Calculated properties

Crystal & Symmetry & Theory & Atomic volume [Å^3/atom] \\
\hline
Mg$_{2}$BC & P6$_{3}$/mmc, No. 194 & r²SCAN & 11.6 \\